Calculated properties

scalar-relativistic r2SCAN predicts that the xenon–hafnium neutral-atom pair in isolation (lowest electronic state found, positive if the Hf end is positive) has a μ(R = 1.5 Å) of 0.29 D, a μ(R = 1.6 Å) of 0.05 D, a μ(R = 1.8 Å) of -0.98 D, a μ(R = 2 Å) of -1.69 D, a μ(R = 2.2 Å) of -2.44 D and a μ(R = 2.4 Å) of -3.00 D.